We ran r²SCAN + SOC on IrNi$_{4}$Pd$_{3}$ (space group I4/mmm) and found that its orbital moments (spins along c, Ir) is 0.192 μB and its orbital moments (spins along a, Ir) is 0.208 μB. We ran r²SCAN + SOC on NbCr3Ga2C2 (space group P3m1) and found that its orbital moments (spins along c, Nb) is -0.007 μB and its orbital moments (spins along a, Nb) is -0.011 μB.